Relaxed structures from a DFT study of an O vacancy holding one H in amorphous In-Hf-Zn oxide (In:Hf:Zn = 3:1:2)

They can include metastable forms and reference structures, such as a clean host or a free molecule. Learned potentials proposed many of the starting structures, and made any amorphous part.

A periodic cell (HHf10In30O84Zn20, charge +1), relaxed in HSE06:
145
Lattice="12.2085 0 0 0 12.2085 0 0 0 12.2085" pbc="T T T"
O 10.324 1.318 0.147
Zn 5.045 8.276 0.123
O 5.434 11.457 0.175
O 5.409 6.316 0.296
O 0.401 8.345 0.542
O 7.137 1.757 0.602
Zn 9.037 5.526 0.641
O 6.859 8.968 0.583
Zn 7.406 12.004 0.879
Zn 3.766 3.073 1.044
O 1.211 5.684 1.031
O 3.688 1.18 1.149
O 2.928 11.052 1.083
Zn 0.694 3.732 1.165
O 9.512 8.7 1.282
In 2.281 9.149 1.426
O 5.489 3.709 1.51
O 0.488 1 1.574
In 11.168 9.904 1.619
O 7.91 4.51 1.914
Hf 10.687 1.169 2.143
Hf 6.06 5.576 2.069
O 4.582 9.02 2.117
Hf 4.69 11.83 2.09
O 10.202 5.936 2.218
O 11.418 3.265 2.335
In 12.18 6.787 2.345
O 2.33 3.361 2.454
O 6.652 11.233 2.507
Zn 1.711 12.027 2.499
Hf 6.943 2.702 2.612
Hf 6.614 9.217 2.607
O 10.18 11.491 2.604
O 8.931 2.083 2.706
Zn 2.445 5.359 2.74
O 7.144 7.172 2.701
O 0.782 10.324 2.661
O 5.377 1.365 3.136
Zn 9.755 4.149 3.058
O 4.247 5.888 3.127
O 2.019 7.896 3.115
In 9.225 7.555 3.177
O 11.235 8.305 3.395
Zn 3.335 1.904 3.455
O 3.454 11.718 3.643
O 0.723 5.31 3.714
O 6.284 4.394 3.867
In 3.99 7.837 3.868
O 8.293 9.308 3.906
In 0.501 2.955 3.978
O 11.157 1.441 4.25
O 1.577 1.059 4.386
O 5.648 9.006 4.535
In 0.698 9.265 4.458
In 9.383 10.959 4.614
O 7.276 2.255 4.79
Zn 4.551 4.529 4.866
O 9.405 3.87 5.046
In 9.211 1.607 5.058
O 3.966 2.542 5.233
In 5.637 1.255 5.33
O 8.461 6.739 5.311
Zn 12.119 0.245 5.409
O 11.477 10.6 5.448
In 7.54 4.791 5.499
Zn 7.292 8.404 5.549
In 2.823 12.025 5.629
In 0.853 5.636 5.754
O 0.739 7.754 5.835
O 0.661 3.45 5.935
O 2.935 5 5.91
O 3.945 7.436 5.889
O 2.373 10.002 5.909
O 4.903 11.702 6.191
O 5.665 5.159 6.468
In 4.427 9.443 6.505
O 9.133 9.214 6.557
O 11.2 5.563 6.799
In 9.892 7.206 6.84
In 2.525 3.045 6.858
Zn 9.945 4.061 7.014
O 9.739 1.656 7.167
O 0.4 0.527 7.252
O 6.303 8.913 7.309
Zn 11.094 10.111 7.352
O 2.924 1.016 7.481
O 6.046 1.917 7.486
Hf 3.728 6.203 7.462
Hf 1.232 8.35 7.689
O 8.008 3.949 7.771
O 1.65 6.263 7.829
O 11.379 8.184 7.996
In 8.001 10.054 8.032
H 9.87 12.037 8.035
In 5.845 3.954 8.15
O 3.312 8.261 8.145
In 4.887 0.276 8.244
In 7.972 1.659 8.289
In 11.608 2.037 8.266
O 3.764 4.056 8.368
O 0.672 10.255 8.394
Zn 0.106 5.129 8.525
O 9.845 11.204 8.54
O 1.118 3.328 8.557
O 3.453 10.99 8.633
O 6.933 11.727 8.618
O 9.133 6.555 8.68
Hf 1.627 12.024 8.789
O 10.689 3.796 8.909
O 5.208 6.308 9.037
Zn 6.074 8.038 9.137
Zn 10.626 7.312 9.7
O 11.808 0.574 9.812
In 8.42 5.026 9.811
O 7.615 9.113 9.841
O 1.247 8.158 9.909
In 3.148 9.283 10.011
O 8.664 1.41 10.147
In 2.398 3.348 10.169
O 6.539 3.999 10.19
O 5.138 0.699 10.287
O 2.159 1.178 10.408
O 11.955 5.955 10.417
O 5.118 9.221 10.487
In 6.413 10.92 10.606
O 2.692 5.454 10.682
O 10.362 8.94 10.688
O 1.893 10.865 10.704
In 9.919 12.015 10.727
Zn 11.257 4.096 10.821
In 0.089 9.684 10.79
In 4.822 5.274 10.861
Zn 5.862 2.258 11.321
O 4.133 3.305 11.35
Hf 1.422 6.732 11.437
O 8.443 6.675 11.425
O 0.6 3.162 11.539
O 9.44 4.157 11.463
In 3.514 0.015 11.566
In 0.336 0.998 11.724
Hf 8.569 8.655 11.704
O 8.313 11.029 11.657
Zn 8.754 2.397 11.859
O 3.014 8.069 11.933
O 11.484 11.141 12.014
